Within r2SCAN+D3(BJ), ordered W0.5Mo0.5S0.75Te1.25 (Pm) (uniaxial strain ∥ [100]: -0.75%) is found to have a cell volume per atom of 22.9 Å³/atom.

W4GaS8 (F-43m) was studied in PBE (remark: doubtful: the average over energy may be far from the value at the Fermi level itself, and can even change the other way), where its mean density of states in a window of roughly ±0.4 eV centred on EF equals 0.375 states/eV per atom.

Within PBE, TaNbRu5Co (Immm) is found to have a cell volume per atom of 14.4 Å³/atom.

LiTi3S6 (P-3m1) (+2% biaxial strain in the (0001) plane) was studied in PBE+D3(BJ), where its strain along the (0001) plane normal equals -0.764 %.